Simulation summary

one Cl2 molecule on free-standing monolayer h-BN with a triangular 16-atom hole (ten B and six N) whose 12 rim atoms are replaced by O, the relaxed defect's two sides differ, and one is called the upper, in its physisorption well on the way in from above by r²SCAN+rVV10 → largest displacement of an atom of the sheet 0.04 Å, net spin moment 0.00 μB
lone N2 molecule on free-standing graphene with a one-ring nanopore of six missing atoms, chemisorbed by r²SCAN+rVV10 (remark: one such state, which may not be the lowest) → largest displacement of an atom of the sheet 0.11 Å, net spin moment 0.00 μB, size of the largest atomic moment that opposes the main one (in its PAW sphere) 0.59 μB, size of the largest atomic moment (in its PAW sphere) 0.59 μB
one N2 molecule on free-standing 1L 1H-MoS2 with a closest-spaced pair of S vacancies, one in the upper and one in the lower face, chemisorbed by r²SCAN+rVV10 (remark: one such state, which may not be the lowest) → largest displacement of an atom of the sheet 0.26 Å, net spin moment 0.00 μB